[DFT (r2SCAN)] SrFeH8 in I-4m2: net spin moment = 0.00 Bohr magnetons per atom
[r2SCAN+U fit to orders, mean field] F4MnRb in C2/m, transition: Curie: mean-field Curie temperature from energy mapping = 150 K
[r2SCAN+rVV10] Br6Rb3Tl in R-3c: V/N = 34.6 Å^3/atom
[r2SCAN+rVV10] GeF2 (germanium difluoride) in P21/c: net spin moment = 0.00 Bohr magnetons per atom
[r2SCAN+U] Mn3O6Rb in C2/m: net spin moment = 0.00 Bohr magnetons per atom
[DFT (PBE)] AgBBa2Se4 in I-42m: D_calc = 5.59 g/cm^3, energy relative to the most stable decomposition products = 167 meV per atom, cohesive energy (E_coh) = 3.84 eV atom⁻¹
[PBEsol+U] Rb2LiMoCl6 in R3: electronic dielectric constant = 3.02, frequency of the lowest-lying optic mode at the zone centre = 25 cm⁻¹, highest Γ-point phonon frequency including LO–TO splitting = 376 cm⁻¹
[DFT (r2SCAN)] Br2NbS2Tc in Imm2: net spin moment = 0.00 Bohr magnetons per atom
[rev-vdW-DF2] Cl4TlZn in P1: V/N = 26.3 Å^3/atom
[DFT (r2SCAN)] K2Ca3Cu2O4(CO3)2 in Cmce: maximum on-site magnetic moment = 0.48 Bohr magnetons, μ_0M_s = 0.00 T, energy of the lowest non-ferromagnetic order relative to the ferromagnetic state = -53 meV per magnetic atom
[hybrid DFT (HSE06)] NaAlSn2S6 in I-42d: computed smallest direct gap = 3.41 eV
[DFT (r2SCAN)] Sn2P2Se6 (tin selenohypodiphosphate) in P21/c: D_calc = 4.76 g/cm^3, energy relative to the most stable decomposition products = 12 meV per atom, cohesive energy (E_coh) = 3.13 eV atom⁻¹ [measured: density = 5.056 g/cm³ (single crystal, calculated from X-ray cell)]